First-principles data

When Sc$_{3}$BSe$_{6}$ (P1) is calculated with r²SCAN+rVV10, the ΔE$_{f}$ is -1.50 eV/atom.
When Co$_{3}$Pt$_{4}$Sb (P4/mmm) is calculated with r²SCAN with spin-orbit coupling, self-consistent, the magnetic anisotropy constant K (r²SCAN, self-consistent) is -1.30 MJ/m³ and the MAE per magnetic atom (r2SCAN, self-consistent) is -0.312 meV.
We ran r²SCAN+rVV10 on Mo$_{2}$S$_{5}$ (P3m1) and found that its mean atomic volume is 18.8 Å³/atom.
When CdIn2GeAs4 (I-4) is calculated with r²SCAN+rVV10, the ΔE$_{f}$ is -0.23 eV/atom.
When CuTiS$_{2}$ (R3m) is calculated with r²SCAN+rVV10, the ΔE$_{f}$ is -1.13 eV/atom.
When a (102) slab of Ba$_{2}$Sb (I4/mmm) is calculated with r²SCAN+rVV10, the surface energy is 0.50 J/m^2.
We ran r2SCAN on CuAl$_{3}$O$_{6}$ (P$\bar{3}$m1) and found that its theoretical density is 4.34 g/cm3, its decomposition energy (negative if stable) is 99 meV/atom and its cohesion energy is 5.71 eV/atom.
We ran r²SCAN+rVV10 on ZnZrTe$_{3}$ (C2/m) and found that its theoretical density is 5.88 g/cm3, its decomposition energy (negative if stable) is 132 meV/atom and its cohesion energy is 3.75 eV/atom.
When LaTiAs$_{2}$ (Pnma) is calculated with r²SCAN+rVV10, the ΔE$_{f}$ is -1.36 eV/atom.
When Zr3MoN5 (Cmcm) is calculated with r2SCAN, the total magnetic moment per atom is 0.00 μ_B/atom.
We ran r²SCAN+rVV10 on ScIn$_{3}$S$_{6}$ (P3m1) and found that its mean atomic volume is 23.3 Å³/atom.
We ran r²SCAN+U on FeScRuO$_{5}$ (P$\bar{1}$) and found that its largest atomic magnetic moment is 3.75 Bohr magnetons, its volume magnetization μ$_{0M}$ is 0.00 T and its energetic preference for ferromagnetism over the lowest-lying alternative ordering is -128 meV per magnetic atom.
We ran r2SCAN on FeCo$_{2}$B (Pnma) and found that its ΔE$_{f}$ is -0.18 eV/atom.
We ran r2SCAN on RbNbO$_{3}$ (P4mm) and found that its theoretical density is 4.63 g/cm3, its decomposition energy (negative if stable) is 20 meV/atom and its cohesion energy is 5.83 eV/atom.
We ran r2SCAN on Th2Mn3Al (R-3m) and found that its mean atomic volume is 20.7 Å³/atom.
When Co$_{2}$FeNb$_{3}$Te$_{6}$ (P31m) (double counting: fixed, bands: r2scan, kelvin: 600) is calculated with r²SCAN+DMFT at 600 K with a fixed double counting, the relative DMFT spectral weight of the magnetic ions at the poorer gap edge (taken as 0 for no gap or a gap set by a wide band) is 0.00 %.
When Nb3V2Ge (Cmmm) is calculated with r2SCAN, the total magnetic moment per atom is 0.00 μ_B/atom.
When In2Ge2Te (I41/amd) is calculated with r²SCAN+rVV10, the mean atomic volume is 30.4 Å³/atom.
We ran r²SCAN+U on MoAsO$_{4}$ (Pna2$_{1}$) and found that its theoretical density is 4.96 g/cm3 and its decomposition energy (negative if stable) is 48 meV/atom.
When Li$_{6}$Ni$_{2}$CuN$_{3}$ (R$\bar{3}$) is calculated with PBEsol, the mean atomic volume is 10.6 Å³/atom.
When PtGeO$_{4}$ (P$\bar{4}$2$_{1}$m) (NM calculation) is calculated with r2SCAN, the theoretical density is 9.09 g/cm3 and the cohesion energy is 4.71 eV/atom.
We ran PBEsol+DMFT at 600 K with a fixed double counting on Co$_{2}$ZnAl (Fm$\bar{3}$m) (double counting: fixed, bands: pbesol, kelvin: 600) and found that its relative DMFT spectral weight of the magnetic ions at the poorer gap edge (taken as 0 for no gap or a gap set by a wide band) is 0.00 %.
When Y2Be2[B2O6(OH)](OH)3 (P21) is calculated with r2SCAN, the B$_{0}$ is 151 GPa.
When Y$_{2}$MgPdO$_{5}$ (P2$_{1}$) is calculated with r2SCAN, the mean atomic volume is 13.4 Å³/atom.
When a (111) slab of Cu$_{2}$GeSb$_{2}$S$_{6}$ (P$\bar{4}$2m) is calculated with r²SCAN+rVV10 (remark: may be polar), the surface energy is 0.39 J/m^2.
When Th$_{3}$IrH$_{4}$O$_{4}$ (Amm2) is calculated with r2SCAN, the mean atomic volume is 12.1 Å³/atom.
When TaCo$_{3}$B$_{2}$ (P2$_{1}$/m) is calculated with r2SCAN, the theoretical density is 10.80 g/cm3, the decomposition energy (negative if stable) is 112 meV/atom, the cohesion energy is 6.06 eV/atom and the DOS at E$_{F}$ is 0.55 per eV per atom.
We ran r2SCAN on Ba$_{2}$Ru$_{2}$ZnSb$_{4}$ (I4mm) and found that its theoretical density is 6.94 g/cm3, its decomposition energy (negative if stable) is 82 meV/atom, its cohesion energy is 3.76 eV/atom and its DOS at E$_{F}$ is 0.24 per eV per atom.
When SrTiO$_{2}$ (Pmma) is calculated with r²SCAN+U, the mean atomic volume is 15.2 Å³/atom.
We ran r2SCAN on VN (P-43m) (no spin) and found that its B$_{0}$ is 318 GPa. Experimentally, VN (B1, Fm-3m) has a bulk modulus of 268 GPa (film on MgO substrate, may not reflect bulk value).
When TaRh3Si (P2/m) is calculated with r2SCAN, the theoretical density is 12.18 g/cm3, the decomposition energy (negative if stable) is 77 meV/atom, the cohesion energy is 6.48 eV/atom and the DOS at E$_{F}$ is 0.40 per eV per atom.
We ran r2SCAN on half-Heusler VNiSb and found that its total magnetic moment per atom is 0.67 μ_B/atom.